{"compound": "HgZn2Pb", "space_group": "F-43m", "method": "DFT (PBE)", "near-Fermi-level density of states (DOS, window half-width ≈ 0.2 eV) [states/eV per atom]": 0.467, "mean Fermi speed [10⁵ m/s]": 10.52}
{"compound": "hexagonal CdSiN2", "space_group": "P-6m2, No. 187", "system": "on the lattice of ZnSiN2", "method": "revTPSS", "near-Fermi-level density of states (DOS, window half-width ≈ 0.2 eV) [states/eV per atom]": 0.339, "mean Fermi speed [10⁵ m/s]": 5.804}
{"compound": "hexagonal FeTaS4", "space_group": "P-6m2, No. 187", "system": "at 0.5 GPa", "method": "DFT (PBEsol)", "near-Fermi-level density of states (DOS, window half-width ≈ 0.2 eV) [states/eV per atom]": 0.645, "degree of spin polarisation around EF [%]": -17.24, "maximum atom-resolved spin moment [μB]": 1.637}
{"compound": "trigonal PbSi4C4Sn", "space_group": "P3m1, No. 156", "system": "+2.4% biaxial strain in the (0001) plane, other dimensions held", "method": "rev-vdW-DF2", "near-Fermi-level density of states (DOS, window half-width ≈ 0.2 eV) [states/eV per atom]": 0.188, "strain energy per atom [meV per atom]": 17.03, "direction-averaged in-plane stress σip (positive for tension) [GPa]": 7.281}
{"compound": "CrAlB3", "space_group": "Cm", "system": "-3% biaxial strain in the (001) plane", "method": "DFT (PBEsol)", "remark": "doubtful", "near-Fermi-level density of states (DOS, window half-width ≈ 0.2 eV) [states/eV per atom]": 0.178, "strain energy per atom [meV per atom]": 29.12}
{"compound": "cubic Rh3Ge", "space_group": "Pm-3m, No. 221", "system": "on the lattice of Pd3Ge", "method": "DFT (PBE)", "near-Fermi-level density of states (DOS, window half-width ≈ 0.2 eV) [states/eV per atom]": 1.363, "mean Fermi speed [10⁵ m/s]": 2.193, "Voigt–Reuss–Hill shear modulus [GPa]": 40.22, "aggregate Young's modulus Y (VRH) [GPa]": 110.9, "elastic stiffness constant C11 [GPa]": 175.3, "elastic stiffness constant C12 [GPa]": 142.0}
{"compound": "orthorhombic Nb3Mo3PtAl", "space_group": "Pmm2, No. 25", "system": "-1% uniaxial strain along [100]", "method": "DFT (PBE)", "near-Fermi-level density of states (DOS, window half-width ≈ 0.2 eV) [states/eV per atom]": 1.142}
{"compound": "cubic Rb2PdAgF6", "space_group": "Fm-3m, No. 225", "method": "vdW-DF-cx", "near-Fermi-level density of states (DOS, window half-width ≈ 0.2 eV) [states/eV per atom]": 0.382}